methyl-terminated amorphous SiO2 with residual OH (2.8 Si-CH3 and 1.4 OH per nm²), a model of SiOCH, tricarbonyl(1,3-cyclohexadiene)ruthenium adsorbed, 1.45 nm² slab cell, gas phase at 10 Pa by transition-state theory on r2SCAN+rVV10 (remark: not checked against measurements; one patch of a glass that a learned potential made; the slab may have a lower form) -> log10 of the equilibrium site occupancy (fraction of sites) by the intact molecule at 250 °C, neglecting reactions -8.6